Computed values

BaYAgSTeSe in Cmc21
functional: PBEsol
average distance from Te to its 3 nearest neighbors: 2.965 Å

GaAlO3 in R3m, at 2 GPa
functional: rev-vdW-DF2
a-axis lattice constant: 3.100 Å
unit-cell edge length c: 17.78 Å
crystallographic density D_x: 4.872 g cm⁻³
⟨d_NN⟩: 1.907 Å
shortest Al–neighbor distance in the first coordination shell: 1.985 Å
longest Al–neighbour distance in the first coordination sphere: 2.040 Å